{"formula": "C8H16CuF6N4O4V", "sg": "P2/c", "xc": "r2SCAN+rVV10", "mean atomic volume [A^3/atom]": 9.7}
{"formula": "Cu4In", "sg": "I4/m", "xc": "r2SCAN", "unscreened plasma energy of the conduction electrons [eV]": 9.16, "energy of the lowest plasmon mode [eV]": 12.05, "LSPR quality factor −ε′/ε″ (λ = 633 nm)": 5.9, "total solar absorptance of an opaque surface [%]": 19, "light transmittance τ_v of a 10 nm layer [%]": 53, "width of the photon-energy range with hyperbolic dispersion [eV]": 0.00}
{"formula": "RbTmSiSe4", "sg": "P21/m", "xc": "r2SCAN+rVV10", "mean atomic volume [A^3/atom]": 27.9}
{"formula": "InSnF3", "sg": "Cmcm", "xc": "r2SCAN+rVV10", "average atomic basin volume of indium from Bader analysis [Å³]": 26.3, "average atomic basin volume of tin from Bader analysis [Å³]": 23.6, "average atomic basin volume of fluorine from Bader analysis [Å³]": 14.2}
{"formula": "Zr4C2O", "sg": "C2/m", "xc": "r2SCAN", "compression modulus [GPa]": 175}
{"formula": "Ba5SrTe6", "sg": "C2/m", "xc": "r2SCAN+rVV10", "stiffness matrix element C46 [GPa]": 11.0}
{"formula": "Ti4N", "sg": "Cmmm", "xc": "r2SCAN", "ε″ (interband, 3 eV)": 15, "ε″ (interband, 5 eV)": 7.2}
{"formula": "BaLa2Mg", "sg": "P4mm", "xc": "r2SCAN", "ε″ (interband, 3 eV)": 6.1, "ε″ (interband, 5 eV)": 2.5}